r²SCAN+rVV10 run on ilmenite-type magnesium metastannate (remark: doubtful: it includes the strain energy of another functional's geometry) finished: E_form = -2.46 eV atom⁻¹